Computed values

Within r²SCAN, SnSb4As3 (R3m) is found to have a modulus of elasticity in shear of 18 GPa and a tensile modulus of 47 GPa.

Dy2PCl2 (P-3m1) was studied in r²SCAN, where its modulus of elasticity in shear equals 16 GPa and its tensile modulus equals 40 GPa.

ScZrCN (R3m) was studied in r²SCAN, where its modulus of elasticity in shear equals 162 GPa and its tensile modulus equals 387 GPa.

Within r²SCAN, Mg4B6O12S (I-43m) is found to have a modulus of elasticity in shear of 79 GPa and a tensile modulus of 206 GPa.

Within r²SCAN, Sr9Pb3Cu6Sn6Sb2Se32 (R3) is found to have a modulus of elasticity in shear of 16 GPa and a tensile modulus of 43 GPa.

Within r²SCAN, MgNi2Ge (Fm-3m) is found to have a modulus of elasticity in shear of 47 GPa and a tensile modulus of 126 GPa.

Within r²SCAN, TbPd2PtB (P4mm) is found to have a modulus of elasticity in shear of 50 GPa and a tensile modulus of 135 GPa.

ScNb5C6 (P-3m1) was studied in r²SCAN, where its modulus of elasticity in shear equals 204 GPa and its tensile modulus equals 494 GPa.

ZrNb3Zn (P4mm) was studied in GGA-PBEsol, where its modulus of elasticity in shear equals 36 GPa and its tensile modulus equals 101 GPa.

Within r²SCAN, NaLi2C12 (P6/mmm) is found to have a modulus of elasticity in shear of 110 GPa and a tensile modulus of 268 GPa.

monocalcium gallate (CaGa2O4) (Pnma) was studied in r²SCAN, where its modulus of elasticity in shear equals 59 GPa and its tensile modulus equals 153 GPa.

Within r²SCAN, LiNi2H4 (Cmcm) is found to have a modulus of elasticity in shear of 48 GPa and a tensile modulus of 125 GPa.

Within r²SCAN, Sc2CuN (P4/nmm) is found to have a modulus of elasticity in shear of 79 GPa and a tensile modulus of 198 GPa.

Sc2CoNi (Fm-3m) was studied in r2SCAN+rVV10, where its modulus of elasticity in shear equals 66 GPa and its tensile modulus equals 165 GPa.

Within r2SCAN+rVV10, K5SnP3 (P2_1/c) is found to have a modulus of elasticity in shear of 12 GPa and a tensile modulus of 30 GPa.

magnesium carbodiimide (MgCN2) (R-3m) was studied in r2SCAN+rVV10, where its modulus of elasticity in shear equals 27.5 GPa and its tensile modulus equals 76 GPa.